[a mean-field microkinetic model on RPBE//rev-vdW-DF2 (worse than guessing on published processes)] thermal atomic layer deposition of Mo on Mo(111) from MoCl5 and H2, with MoCl5 dosed first, doses: 10 Pa for 2 s then 100 Pa for 10 s, with 5 s purges (remark: this model missed its lab check; etching; that may be false, as this functional puts deposition too far uphill): net Mo GPC at 100 °C = -1.5 atoms/nm², net Mo GPC at 200 °C = -1.4 atoms/nm², net Mo GPC at 300 °C = -2.1 atoms/nm², net Mo GPC at 400 °C = -140 atoms/nm²